[r²SCAN] FeCo₄Sn₅ in P4/mmm: mean nearest-neighbour (NN) spacing = 2.693 Å, a = 3.128 Å, unit cell dimension c = 15.71 Å, mean bond length between the Sn site and its 8 nearest neighbours = 2.713 Å